DFT results

compound & space group & system & method & remark & E$_{surf}$ [J/m^2] \\
\hline
Sc-Zr-In compound Sc$_2$ZrIn & I4/mmm, #139 & (100) facet, thickness t = 6.6 Å & vdW-DF-cx & doubtful: it includes the strain energy of another functional's geometry & 1.60 \\